Calculated properties

r2SCAN molecular dynamics predicts that the recoil ejection of Mg from the surface of initially bare MgO(100) surface with O replaced by 2 F (5.7 per nm²) (outward normal kick of 13.92 eV, Mg site with 3 Mg-O and 2 Mg-F bonds to the surface, 2.27 Å down from the uppermost atom, 1.41 nm² surface cell at 0 K, one trajectory) has a magnetisation integrated within the Mg's atomic spheres at t = 51.69 fs of 0.22 μ_B, a magnetisation integrated within the Mg's atomic spheres at t = 65.86 fs of 0.17 μ_B, a magnetisation integrated within the Mg's atomic spheres at t = 82.29 fs of 0.11 μ_B, a magnetisation integrated within the Mg's atomic spheres at t = 100 fs of 0.08 μ_B and a magnetisation integrated within the Mg's atomic spheres at t = 118 fs of 0.08 μ_B.